FeNiPd2 (I4/mmm) by r2SCAN -> D_calc 10.23 g/cm^3, energy relative to competing phases 56 meV/atom, cohesive energy of the solid 4.47 eV per atom, Fermi-level density of states 1.03 per eV per atom
Rb2PtCl6 (Fm-3m) by r²SCAN+rVV10 -> D_calc 4.06 g/cm^3, energy relative to competing phases -184 meV/atom, cohesive energy of the solid 3.29 eV per atom; vs expt.: density = 3.94 g/cm³ (290.65 K)
CuCrO4 (Cmcm) by PBE -> D_calc 3.98 g/cm^3, energy relative to competing phases 24 meV/atom, cohesive energy of the solid 4.68 eV per atom
LiMn2AsO6 (R3) by r²SCAN+U -> D_calc 5.08 g/cm^3, energy relative to competing phases 156 meV/atom
LuCuSe2 (I-42d) by r2SCAN -> D_calc 6.40 g/cm^3, energy relative to competing phases 211 meV/atom, cohesive energy of the solid 4.48 eV per atom; vs expt.: LuCuSe2 (trigonal, P-3): density = 7.35 g/cm³ (X-ray)
Ca4Mn3O7 (R-3m) by r²SCAN+U -> D_calc 4.15 g/cm^3, energy relative to competing phases 23 meV/atom
CoNiBe2 (P4/mmm) by r2SCAN -> D_calc 6.58 g/cm^3, energy relative to competing phases 6 meV/atom, cohesive energy of the solid 4.59 eV per atom, Fermi-level density of states 0.42 per eV per atom
PrN (P63mc) by PBE -> D_calc 6.14 g/cm^3, energy relative to competing phases 38 meV/atom; vs expt.: PrN (cubic, Fm-3m): density = 7.49 g/cm³ (theoretical (fully dense) density)
Na5LiAs2 (P-6m2) by PBE -> D_calc 2.37 g/cm^3, energy relative to competing phases 18 meV/atom, cohesive energy of the solid 2.08 eV per atom
MnFeNi6 (P4/mmm) by r2SCAN -> D_calc 8.73 g/cm^3, energy relative to competing phases -2 meV/atom, cohesive energy of the solid 4.65 eV per atom, Fermi-level density of states 0.43 per eV per atom
MgAuIn (Pnma) by r2SCAN -> D_calc 9.02 g/cm^3, energy relative to competing phases 9 meV/atom, cohesive energy of the solid 2.92 eV per atom, Fermi-level density of states 0.30 per eV per atom
LuNiBi (P63mc) by r2SCAN -> D_calc 11.75 g/cm^3, energy relative to competing phases 117 meV/atom, cohesive energy of the solid 4.33 eV per atom, Fermi-level density of states 0.09 per eV per atom
RbAg2SbTe3 (Cm) by r²SCAN+rVV10 -> D_calc 6.05 g/cm^3, cohesive energy of the solid 2.84 eV per atom
IO3 (C2/m) by r²SCAN+rVV10 -> D_calc 5.26 g/cm^3, energy relative to competing phases 128 meV/atom, cohesive energy of the solid 2.63 eV per atom
CaMn2P2 (P-3m1) by r²SCAN+rVV10 -> D_calc 3.65 g/cm^3, energy relative to competing phases -115 meV/atom, cohesive energy of the solid 4.23 eV per atom
CeRuOs (Imma) by r2SCAN -> D_calc 13.22 g/cm^3, energy relative to competing phases 73 meV/atom, cohesive energy of the solid 6.39 eV per atom, Fermi-level density of states 1.16 per eV per atom